Computed values

a tetragonal La2N6SrTa2(101) slab (I4/mmm) (TaN termination above N) was studied in DFT-r2SCAN, where its outer atoms move out from slab middle (Ta) equals -0.17 Å and its outer atoms move out from slab middle (N) equals 0.12 Å.
Within r2SCAN+rVV10, a (010)-oriented surface of meyerhofferite (CaB3O3(OH)5·H2O) (H (out of O2H) termination above H, 2 O (out of O2H) and H, from the bulk band edges) is found to have an electron affinity of 0.10 eV.
Within r2SCAN+rVV10 with HSE06 band edges, the F_S defect in monoclinic Ag2GeHgS2Te2 (C2) (in the growth environment that most promotes this defect) is found to have a formation energy with Fermi level in mid gap of 0.80 eV.
a hexagonal CuLa3S7Sn(11-20) slab (P63) (La termination above La and 2 S) was studied in DFT-r2SCAN, where its surface energy equals 0.87 J/m2.
Within DFT-r2SCAN, an orthorhombic GePd3Y4(010) slab (Pmm2) (Y2PdGe termination above Y2Pd2) is found to have a work function of 3.41 eV.
Within DFT-HSE06, a monoclinic sulphur trioxide(100) slab (P21/c) (2 O termination above S, from the bulk band edges) is found to have an ionization potential of 10.59 eV.
Within DFT-HSE06, the F_O defect in β-bismuth niobate (atomic position 2i: 0.46, 0.17, 0.86) (remark: further charges may be stable) is found to have a transition level above valence band (+1/0) of 3.23 eV and a transition level below conduction band (+1/0) of 0.62 eV.
a trigonal Bi4InTe7(0001) slab (P-3m1) (Te termination above Bi, Te and In) was studied in r2SCAN+rVV10, where its work function equals 4.78 eV.
Within DFT-r2SCAN, the Va_In[0] defect in rhombohedral F6GaIn (R-3) (In-rich growth conditions) is found to have a unrelaxed formation energy of 15.57 eV and a change of net moment of 1 μB.
A random alloy of V0.762Ti0.238Te2 (C2/m) was studied in r2SCAN+rVV10, where its volume equals 26.2 Å³/atom.
Within r2SCAN+rVV10, a monoclinic rhenium dioxide trifluoride(10-4) slab (P21/c) (O0.5F0.5 (out of ReO2F2) termination above Re0.5O0.5F0.5 (out of ReO2F2), half a plane of F, half a plane of F, Re0.5O1.5F1.5 (out of ReO2F2), ReO1.5F1.5 (out of ReO2F2) and F) is found to have an outer atoms move out from slab middle (O) of -0.03 Å and an outer atoms move out from slab middle (F) of 0.01 Å.
Within r2SCAN with HSE06 band edges, the Ni_Lu defect in rhombohedral sodium lutetium sulfide (R-3m) is found to have a unpaired electrons (charge +1) of 0.00, a unpaired electrons (charge 0) of 1, a unpaired electrons (charge -1) of 2 and a unpaired electrons (charge -2) of 1.
The (001) surface of CaNi2Si2 (I4/mmm) (ending in half a plane of Ca over Si) was studied in DFT-r2SCAN, where its work function equals 2.30 eV.
The O_i-Ti_In associate in bixbyite indium(III) oxide (Ia-3) was studied in DFT-r2SCAN, where its metastable transition level above valence band (+1/0) equals 1.59 eV and its metastable transition level above valence band (0/-1) equals 1.19 eV.
Within DD-RSH-CAM, Sc on Si's site in Si2ON2 (Cmc21) (remark: further charges may be stable) is found to have an emission width at 300 K (electron capture at charge 0) of 0.83 eV.
a monoclinic O8V2W(010) slab (Cm) (O8V2W termination above O8V2W, from the bulk band edges) was studied in DFT-r2SCAN, where its electron affinity equals 6.37 eV.
Within DFT-r2SCAN, the (41-50) surface of BaCN2 (R-3c) (ending in N over BaC (out of BaCN), half a plane of N, Ba, C, N (out of BaCN), BaC and N) is found to have an outer atoms move out from slab middle (N) of -0.19 Å.
an orthorhombic calcium metagermanate perovskite(010) slab (CaO termination above O and, on the other side, O termination above Ge) was studied in DFT-r2SCAN, where its mean surface energy equals 1.34 J/m², its filled surface states above valence top equals 0.14 eV and its mean tensile surface stress averaged over directions equals 0.0 N/m.
Within DFT-r2SCAN, a cubic BiCs2F6Rb(100) slab (Fm-3m) (half a plane of Cs termination above F, from the bulk band edges) is found to have an electron affinity of -0.29 eV.
Within r2SCAN+rVV10 with HSE06 band edges, the Se_Cd defect in monoclinic CdMg2Se3 (Cc) is found to have a zero phonon line (electron capture at charge +1) of 2.04 eV, a relaxation energy (electron capture at charge +1) of 0.66 eV, a mean phonon energy (electron capture at charge +1) of 24 meV, a classical barrier to nonradiative capture (electron capture at charge +1) of 0.72 eV, an emission peak if radiative (electron capture at charge +1) of 1.38 eV and an emission width at 300 K (electron capture at charge +1) of 0.45 eV.
Within DFT-r2SCAN, a hexagonal Pd2ScZn3(10-10) slab (P6/mmm) (half a plane of Pd termination above ScZn) is found to have a work function of 3.84 eV.
an orthorhombic Ba2MnS5Sc(010) slab (Cmc21) (S termination above S and Mn) was studied in r2SCAN+rVV10, where its outer atoms move out from slab middle (S) equals 0.02 Å.
Within DFT-r2SCAN, the (101) surface of LuCr4Al8 (I4/mmm) (ending in half a plane of Al over Al and Cr2Al2) is found to have a work function of 4.36 eV.
The S_Cd defect in orthorhombic CdHgS2 (Pmn21) (in the growth environment that most promotes this defect) was studied in r2SCAN+rVV10 with HSE06 band edges (remark: further charges may be stable), where its formation energy with Fermi level at valence band top (charge +2) equals 0.89 eV, its formation energy with Fermi level at valence band top (charge +1) equals 1.08 eV and its formation energy with Fermi level at valence band top (charge 0) equals 1.86 eV.
Within DFT-HSE06, V on Mg's site in MgCdSe2 (P3m1) is found to have a transition level above valence band (+1/0) of 1.28 eV and a transition level below conduction band (+1/0) of 1.08 eV.
Within r2SCAN with HSE06 band edges, the N_Se defect in olivine-type GeMg2Se4 (4c site (0.07, 0.25, 0.75), most favorable growth conditions for this defect) (remark: further charges may be stable) is found to have a formation energy with Fermi level in mid gap of 2.34 eV.
Within DFT-r2SCAN, the Va_As-Te_As associate in CuAu-type As2GaIn (long-range-ordered alloy) is found to have a binding energy (positive if they attract) (Te_As(+1) + v_As(+1) → Te_As–v_As(+2)) of 0.00 eV.
a triclinic CuF6Ir(10-1) slab (P-1) (half a plane of F termination above 2 F, CuIr, 2 F, 2 F, 2 F, CuIr, 2 F, 2 F, 2 F, CuIr, 2 F and 2 F) was studied in DFT-r2SCAN, where its surface energy equals 0.33 J/m2.
A random alloy of Cr0.25Ni0.75B (Cmcm) was studied in DFT-r2SCAN, where its mean sizes of spin moments in atomic spheres (Cr) equals 0.84 μB.
Within DFT-r2SCAN, a tetragonal AuIn2Zr3(001) slab (P4/mmm) (In termination above Zr and Au) is found to have a work function of 3.77 eV.
C on O's site in PtO2 (P63mc) (site 2b at 1/3 2/3 0.39) was studied in r2SCAN+rVV10 with HSE06 band edges (remark: further charges may be stable), where its zero phonon line (hole capture at charge -1) equals 2.21 eV, its relaxation energy (hole capture at charge -1) equals 0.32 eV, its mean phonon energy (hole capture at charge -1) equals 69 meV, its lower bound on the Huang Rhys factor (hole capture at charge -1) equals 4.7, its classical barrier to nonradiative capture (hole capture at charge -1) equals 2.74 eV and its emission peak if radiative (hole capture at charge -1) equals 1.89 eV.
Within DFT-r2SCAN, an orthorhombic Ag2Y3Zn9(011) slab (Immm) (half a plane of Zn termination above Zn and YAgZn) is found to have an outer atoms move out from slab middle (Zn) of -0.31 Å.